Simulation summary

PBE gives orthorhombic Hf1 O3 Ta4 V1 in Pmmn a formation energy of -1.4 eV/atom.
HSE06 gives orthorhombic palladous chloride in Imma a calculated band gap of 1.5 eV.
r2SCAN gives ABW-type CsFeSiO$_4$ a density of 3.84 g/cm³, an energy above competing phases of -28 meV/atom and a cohesive energy of 5.44 eV/atom.
r²SCAN+rVV10 predicts that hexagonal Gd1 H6 N3 in P6$_3$22 has a calculated least direct gap of 3.42 eV.
r2SCAN predicts that orthorhombic Ba4 Co1 O5 in Cmcm has a formation energy of -2.4 eV/atom.
r2SCAN gives orthorhombic B4 Nb2 U1 in Immm a density of 9.43 g/cm³, an energy above competing phases of 224 meV/atom, a cohesive energy of 6.70 eV/atom and a states at Fermi level of 0.30 per eV per atom.
HSE06 predicts that monoclinic Be1 Mg1 N4 Si2 in Pc has a calculated band gap of 6.3 eV.
HSEsol gives monoclinic Ag1 Na1 Te4 Tm2 in C2/m (remark: 4f moments left out) a magnetic moment of 0.0 μB/atom.
r2SCAN gives La3Pt4Ge4 in Immm a volume of 21 Å³/atom.
PBEsol predicts that YbBi2O4Br in P4/mmm has an energy to lift an f electron into the empty bands, in the Hubbard-I limit of 7.6 eV.
r2SCAN predicts that trigonal Al2 Sm1 Sn2 in P-3m1 has a volume of 26 Å³/atom.
r2SCAN gives Sr2PtIrO5 in P4/mmm a density of 8.69 g/cm³, an energy above competing phases of 180 meV/atom, a cohesive energy of 5.09 eV/atom and a states at Fermi level of 0.38 per eV per atom.